First-principles data

Calculations on NiPt₃Ge₂Si₂ (space group #6) (uniaxial strain ε = +1.2% along [001]) with revPBE yield a mean atomic volume of 15.8 Å³ per atom.

With r²SCAN, we obtain for Al₃Ga₅N₈ (space group #156) a CBM effective mass of 0.23 m0.

Calculations on La2ScAl3O9 (space group P-3m1) with r2SCAN+rVV10 yield a CBM effective mass of 0.88 m0.

With AM05, we obtain for AlGa₆P₃As₄ (space group #160) (uniaxial strain ε = +1.5% along [11-20]) a direction-averaged hole mass mh (harmonic mean) of 0.168 m0.

Calculations on Mo₂W₂SeTe₇ (space group #6) with r2SCAN+rVV10 yield a length of lattice vector a of 6.228 Å, a b-axis lattice constant of 3.472 Å, a cell parameter along the c axis of 14.16 Å, a volumetric mass density of 8.306 g/cm3, a mean nearest-neighbor separation of 2.715 Å and an angle between the a and c axes of the conventional cell of 91.33 deg.

Calculations on NdGeSi (space group #74) with GGA-PBE yield a maximum distance from Si to its first-shell neighbors of 2.443 Å.

With PBE+U, we obtain for glaucochroite (MnCaSiO₄) a formation energy from the elements of -3.06 eV atom⁻¹.

Calculations on ZrGeCl₆ (space group #162) with DFT-LDA (remark: doubtful: it includes the strain energy of another functional's geometry) yield a formation energy from the elements of -1.56 eV atom⁻¹.

Calculations on TiZrSi₄ (space group #22) with SCAN yield a mean atomic volume of 15.3 Å³ per atom.

With r²SCAN, we obtain for ThCu2H2 (space group P6/mmm) a mean atomic volume of 12.3 Å³ per atom.

Calculations on InNa₅Se₂S₂ (space group #4) ([001] axis strained by +1%, remaining dimensions unchanged) with PBE0@PBE yield a calculated band gap of 3.34 eV.

With GGA-PBEsol, we obtain for BST50 (space group #38) (under 2 GPa pressure) (remark: doubtful) a direction-averaged hole mass mh (harmonic mean) of 1.149 m0.

Calculations on CuIn (space group P4/mmm) (started as Cmmm) with GGA-PBE yield a volumetric mass density of 8.300 g/cm3, a mean nearest-neighbor separation of 2.872 Å, a length of lattice vector a of 3.101 Å, a cell parameter along the c axis of 3.712 Å and a minimum nearest-neighbour distance for Cu of 2.872 Å.

With r²SCAN, we obtain for MnRbCsCl₄ (space group #107) (ferromagnetic (001) sheets with alternating magnetization) a calculated band gap of 2.66 eV.

With PBEsol0, we obtain for CdCaAsBr (space group #187) a calculated minimum direct band gap of 1.100 eV.

Calculations on Hg₂CdMgTe₄ (space group #25) with r²SCAN yield a volumetric mass density of 6.216 g/cm3, a mean nearest-neighbor separation of 2.819 Å, a length of lattice vector a of 4.641 Å, a b-axis lattice constant of 9.272 Å, a cell parameter along the c axis of 6.507 Å and an average of the 4 shortest interatomic distances from the Te site of 2.833 Å.